* NbRhAl2 in Cmmm: DFT-r2SCAN Debye temperature from elastic constants 493.9 K